Q: What does r2SCAN+rVV10 give for hydroxylated m-HfO₂(1̄11) (2.3 nm⁻² terminal OH, 2.3 nm⁻² bridging OH) with 4.6 nm⁻² adsorbed HF (1.31 nm^2 surface supercell) (remark: a rebuilt layer, which a real surface needn't reach)?
A: The shift of the vacuum level from the unmodified surface (against the potential deep in the slab) is -0.49 eV.